HSE06+D3 run on CIF3 (trifluoroiodomethane) (space group #64) finished: theoretical minimum direct band gap = 4.92 eV, crystal density = 3.10 g/cm^3, E_hull (compound itself excluded from the hull) = 209 meV per atom
r²SCAN run on Ta3Zn2N (110) (space group #213) finished: electron work function = 4.10 eV
HSE06 run on AgHg2InSe4 (space group #8) finished: Λ at κ_cum/κ_L = 0.5 (HSE06 phonon BTE, 300 K) = 6.1 nm, 4-phonon to total scattering rate ratio τ_4ph⁻¹/τ_tot⁻¹ for heat-carrying modes at 300 K (HSE06) = 41.1 %
r²SCAN+rVV10 run on Tl2P2S6 (space group #71) finished: shear modulus μ = 12 GPa, Young's modulus of elasticity = 31 GPa
r²SCAN run on Mg2CdWO6 (space group #146) finished: bulk modulus K = 141 GPa
MPB, on r²SCAN with the gap of HSE06 run on Mg2SnSe4 (space group Pnma) finished: minimum pitch between two waveguides at 532 nm = 494 nm
phonons at Γ and the response to a field (r²SCAN+rVV10) run on Ca2P2Se6 (space group #14) finished: DC dielectric constant specified in the AMSET settings = 10.9, effective polar optical phonon energy = 24 meV
r²SCAN run on Mg3Hg2Se5 (space group #5) (remark: without LO-TO splitting) finished: ω_max(Γ) = 289 1/cm
r²SCAN run on MgCd2Se3 (010) (space group #44) finished: ionization energy = 6.29 eV
PBEsol run on Ni3Ga7 (space group Im-3m) finished: crystal density = 7.61 g/cm^3, E_hull (compound itself excluded from the hull) = -16 meV per atom, DOS at E_F = 0.22 per eV per atom
r²SCAN run on Zr2MoPd (space group #123) finished: crystal density = 8.62 g/cm^3, E_hull (compound itself excluded from the hull) = -6 meV per atom, crystal binding energy relative to isolated atoms = 5.69 eV/atom, DOS at E_F = 0.61 per eV per atom
HSE06 run on CaLaMgTaO6 (space group P21) finished: theoretical minimum direct band gap = 6.07 eV, crystal density = 6.47 g/cm^3, E_hull (compound itself excluded from the hull) = -21 meV per atom
Boltzmann equation in r²SCAN+rVV10, with Te's mass set to 79 run on MgZn2Te3 (space group #44), temperature: 300, mass of: Te, mass: 79.0 finished: wave-like tunneling fraction of the lattice thermal conductivity at 300 K from the Boltzmann transport equation in r2SCAN with the mass of one element altered = 0.83 %, four-phonon contribution to the total scattering rate of heat-carrying phonons at 300 K with one element's mass modified (BTE, r2SCAN) = 16.2 %, phonon mean free path at 50% cumulative lattice thermal conductivity at 300 K (BTE, r2SCAN, one element's mass changed) = 207.7 nm, r2SCAN phonon thermal conductivity in the a direction at 300 K from Boltzmann transport theory with one element's mass artificially altered = 11.27 W/m-K, b-axis lattice thermal conductivity at 300 K (BTE, r2SCAN) with the atomic mass of one element changed = 10.06 W/m-K, c-axis lattice thermal conductivity at 300 K from the Boltzmann transport equation in r2SCAN with the atomic mass of one element altered = 10.13 W/m-K
r²SCAN run on HfNiAg (space group #107) finished: root-mean-square band velocity at E_F = 5.54 10⁵ m/s, ω_p,a = 4.58 eV, b-axis plasma energy ħω_p = 4.58 eV, c-axis plasma frequency = 3.31 eV
r²SCAN run on MgCdS2 (space group P-4m2) finished: κ_lat along the a axis at 300 K from the phonon Boltzmann equation in r2SCAN = 13.14 W/m-K, b-axis lattice thermal conductivity at 300 K from the Boltzmann transport equation with r2SCAN = 13.14 W/m-K, κ_ph ∥ c (300 K, BTE, r2SCAN) = 9.76 W/m-K, phonon mean free path at which the normalized cumulative κ_L reaches 0.5 (BTE with r2SCAN, T = 300 K) = 96.7 nm, average lattice thermal conductivity κ_L at 300 K without isotope scattering (Boltzmann transport equation, r2SCAN) = 12.41 W/m-K, relative weight of four-phonon processes in the scattering of heat-conducting phonons at 300 K (r2SCAN Boltzmann transport) = 13.9 %
HSE06 run on BiInTe (space group #11) finished: magnetic moment per atom = 0.00 Bohr magnetons per atom
r²SCAN+rVV10 run on HgIn4Te2Se (space group P2/m) finished: crystal density = 7.46 g/cm^3, E_hull (compound itself excluded from the hull) = 48 meV per atom, crystal binding energy relative to isolated atoms = 2.72 eV/atom, DOS at E_F = 0.37 per eV per atom
r²SCAN run on Rb2AgScF6 (space group #225) finished: crystal density = 4.24 g/cm^3, E_hull (compound itself excluded from the hull) = -1 meV per atom, crystal binding energy relative to isolated atoms = 4.54 eV/atom
Boltzmann equation in the hybrid HSE06, with Te's mass set to 28.1 run on Sc2SiTe (space group #141), temperature: 300, mass of: Te, mass: 28.1 (remark: without scattering by electrons; metallic, and in good metals electrons carry most of the heat; the lattice part leaves out scattering by electrons, so may be too high) finished: HSE06 phonon thermal conductivity in the b direction at 300 K from Boltzmann transport theory with one element's mass artificially altered = 16.97 W/m-K, lattice thermal conductivity along the c axis at 300 K (BTE, HSE06) with the atomic mass of one element altered = 12.08 W/m-K
r²SCAN+rVV10 run on KSbSe2 (space group P-1), (001) surface finished: surface energy σ = 0.26 J m-2
HSE06+D3 run on Bi2Te (space group P-3m1) finished: crystal density = 9.25 g/cm^3, E_hull (compound itself excluded from the hull) = 1 meV per atom
r²SCAN, with independent particles run on Co5Ga6 (space group #71), gap: HSE06, wavelength: 193, period: 100, width: 30, height: 150 finished: optical constant n of the film at a wavelength of 193 nm = 2.26, extinction coefficient k of the film at 193 nm = 2.74
r²SCAN run on AuGeTe (space group #198) finished: shear modulus μ = 28 GPa, Young's modulus of elasticity = 76 GPa
r²SCAN run on KMgAsO4 (space group R-3), (0001) surface finished: ionization energy = 5.44 eV
r²SCAN run on Sc3NSe3 (100) (space group #62) finished: surface energy σ = 0.25 J m-2
Boltzmann equation in r²SCAN run on Mg3NiO4 (space group #221) (remark: without scattering by spins) finished: max-to-min anisotropy ratio of the phonon thermal conductivity at 300 K from r²SCAN BTE calculations = 1.00, minimum principal component of κ_ph(300 K) from the BTE at the r²SCAN level = 39.43 W/m-K, avg. lattice thermal conductivity (LTC) at 300 K with the r2SCAN meta-GGA = 39.43 W/m-K
r²SCAN+U run on YVO4 (space group I41/amd) finished: shear modulus μ = 53 GPa, Young's modulus of elasticity = 141 GPa; vs experimental value: Young's modulus = 133 GPa
HSE06 run on AlSiS (space group #166) finished: formation energy per atom = -0.67 eV/atom
r²SCAN+rVV10, from the Fermi surface run on BaSi (space group Cmcm) finished: average plasma frequency = 1.77 eV
HSE06 run on MgCr2S4 (magnesium thiochromite) (space group #12), temperature: 300, grain: 50 finished: HSE06-BTE ratio of four-phonon to total scattering for heat-conducting modes at T = 300 K = 5.3 %, Λ at κ_cum/κ_L = 0.5 (HSE06 phonon BTE, 300 K) = 29.3 nm, ratio of polycrystalline to single-crystal lattice thermal conductivity for 50 nm grains at 300 K in HSE06 = 57.6 %
r²SCAN+rVV10 run on MoRuBe (space group Pnma) finished: cell volume per atom = 12.2 A^3/atom
Meep, on r²SCAN+rVV10 with the gap of HSE06 run on GeSb2Te4 (GST124) (space group #160) finished: wire grid polarizer contrast ratio at 193 nm = 12.9 dB, wire-grid transmittance T at λ = 193 nm = 24 %